Calculations on Ag in place of one Al atom in the top plane of the Al-terminated Al3Ti(110) surface with rev-vdW-DF2 yield a perpendicular height of silver measured from the outermost atoms of the clean surface of 0.14 Å, an off-center displacement of Ag of 0.14 Å, a distance from the silver atom to its nearest aluminum neighbor of 2.69 Å, a distance from the silver atom to its nearest titanium neighbor of 2.95 Å, a Bader charge of the silver atom of -0.93 e and a Δr$_{max}$ (host atoms) of 0.05 Å.

With rev-vdW-DF2, we obtain for Ag in place of one Ir atom 3.5 Å below the Si-terminated IrSi(011) surface (axes b < a < c) a perpendicular height of silver measured from the outermost atoms of the clean surface of -3.37 Å, an off-center displacement of Ag of 0.18 Å, a distance from the silver atom to its nearest silicon neighbor of 2.52 Å, a distance from the silver atom to its nearest iridium neighbor of 2.78 Å, a Bader charge of the silver atom of -0.16 e and a Δr$_{max}$ (host atoms) of 0.30 Å.

Calculations on the Ag_Ir defect 4.4 Å beneath the Al/Ir-terminated (110) surface of IrAl with rev-vdW-DF2 yield a perpendicular height of silver measured from the outermost atoms of the clean surface of -4.38 Å, an off-center displacement of Ag of 0.05 Å, a distance from the silver atom to its nearest aluminum neighbor of 2.65 Å, a distance from the silver atom to its nearest iridium neighbor of 2.97 Å, a Bader charge of the silver atom of -0.82 e and a Δr$_{max}$ (host atoms) of 0.09 Å.

Calculations on the Ag_Ni defect 4.2 Å beneath the Al/Ni-terminated (110) surface of NiAl with rev-vdW-DF2 yield a perpendicular height of silver measured from the outermost atoms of the clean surface of -4.11 Å, an off-center displacement of Ag of 0.05 Å, a distance from the silver atom to its nearest aluminum neighbor of 2.58 Å, a distance from the silver atom to its nearest nickel neighbor of 2.85 Å, a Bader charge of the silver atom of -1.51 e and a Δr$_{max}$ (host atoms) of 0.17 Å.

With rev-vdW-DF2, we obtain for the Ag_Al defect 2.1 Å beneath the Al/Co-terminated (110) surface of CoAl a perpendicular height of silver measured from the outermost atoms of the clean surface of -2.09 Å, an off-center displacement of Ag of 0.03 Å, a distance from the silver atom to its nearest cobalt neighbor of 2.50 Å, a distance from the silver atom to its nearest aluminum neighbor of 2.83 Å, a Bader charge of the silver atom of -0.46 e and a Δr$_{max}$ (host atoms) of 0.14 Å.

With rev-vdW-DF2, we obtain for Ag_Mo in MoSi$_{2}$(112) (tetragonal, Si-terminated, site depth 3.1 Å) a perpendicular height of silver measured from the outermost atoms of the clean surface of -3.15 Å, an off-center displacement of Ag of 0.08 Å, a distance from the silver atom to its nearest silicon neighbor of 2.60 Å, a distance from the silver atom to its nearest molybdenum neighbor of 3.15 Å, a Bader charge of the silver atom of -0.36 e and a Δr$_{max}$ (host atoms) of 0.31 Å.

Calculations on Ag in place of one Ni atom 0.5 Å below the Ni/Si-terminated NiSi(111) surface (axes b < a < c) with rev-vdW-DF2 yield a perpendicular height of silver measured from the outermost atoms of the clean surface of -0.13 Å, an off-center displacement of Ag of 0.43 Å, a distance from the silver atom to its nearest silicon neighbor of 2.55 Å, a distance from the silver atom to its nearest nickel neighbor of 2.67 Å, a Bader charge of the silver atom of -0.17 e and a Δr$_{max}$ (host atoms) of 0.79 Å.

With rev-vdW-DF2, we obtain for the Si-terminated PtSi(011) surface with one Si atom at 1.9 Å depth replaced by Ag (b < a < c setting) a perpendicular height of silver measured from the outermost atoms of the clean surface of -2.05 Å, an off-center displacement of Ag of 0.22 Å, a distance from the silver atom to its nearest silicon neighbor of 2.63 Å, a distance from the silver atom to its nearest platinum neighbor of 2.66 Å, a Bader charge of the silver atom of 0.02 e and a Δr$_{max}$ (host atoms) of 0.35 Å.

With rev-vdW-DF2, we obtain for one Ag atom filling a single Al vacancy in the top atomic layer of the Al-terminated (110) facet of Al$_{3}$Ta a perpendicular height of silver measured from the outermost atoms of the clean surface of 0.14 Å, an off-center displacement of Ag of 0.14 Å, a distance from the silver atom to its nearest aluminum neighbor of 2.68 Å, a distance from the silver atom to its nearest tantalum neighbor of 2.96 Å, a Bader charge of the silver atom of -0.93 e and a Δr$_{max}$ (host atoms) of 0.07 Å.

With rev-vdW-DF2, we obtain for the Mo$_{3}$Si(110) slab with one Ag atom substituted at the Mo site 2.4 Å below its Si-terminated surface a perpendicular height of silver measured from the outermost atoms of the clean surface of -2.36 Å, an off-center displacement of Ag of 0.06 Å, a distance from the silver atom to its nearest silicon neighbor of 2.47 Å, a distance from the silver atom to its nearest molybdenum neighbor of 2.61 Å, a Bader charge of the silver atom of -0.45 e and a Δr$_{max}$ (host atoms) of 0.26 Å.

Calculations on the Pt(111) slab with a single Ag-for-Pt substitution at 2.3 Å depth with rev-vdW-DF2 yield a perpendicular height of silver measured from the outermost atoms of the clean surface of -2.26 Å, an off-center displacement of Ag of 0.04 Å, a distance from the silver atom to its nearest platinum neighbor of 2.79 Å, a Bader charge of the silver atom of 0.28 e and a Δr$_{max}$ (host atoms) of 0.04 Å.

With rev-vdW-DF2, we obtain for the CoSi$_{2}$(111) slab with one Ag atom substituted at the Co site 3.8 Å below its Si-terminated surface a perpendicular height of silver measured from the outermost atoms of the clean surface of -3.66 Å, an off-center displacement of Ag of 0.12 Å, a distance from the silver atom to its nearest silicon neighbor of 2.51 Å, a Bader charge of the silver atom of -0.88 e and a Δr$_{max}$ (host atoms) of 0.39 Å.